Simulation summary

| crystal | case | functional | remark | isotropic ¹⁷O hyperfine coupling a [MHz] | axial ¹⁷O hyperfine coupling b (A∥ = a + 2b) [MHz] | quadrupole coupling eQVzz/h of ¹⁷O [MHz] | net spin on the atom (in its Voronoi cell) [electrons] |
|---|---|---|---|---|---|---|---|
| baddeleyite-type HfO2 | (Sr_Hf–F_O) defect complex, charge 0, spin 1/2, on the O site with 3 Hf at a mean 2.08 Å, about C1 symmetry, nucleus: O with 1 O at 2.09 Å and 4 Hf at 2.19 to 2.43 Å, 2.09 Å from the atom with the most spin | DD-PBE0 on HSE06 geometries | this charge is never the stable one | -77.5 | -66.4 | -6.24 | 0.406 |